Crystal & System & Functional & Remark & Energy relative to AbbA BccB stacking [meV per unit cell] & Interlayer spacing between the facing atomic planes [Å] \\
\hline
AbbA AbbA stacking of a parallel GaSe bilayer & at -4% biaxial strain, sites lettered from the bottom, anions in capitals & optB86b-vdW & not checked against measurements; sensitive to the choice of valence shells & 58.14 & 3.846 \\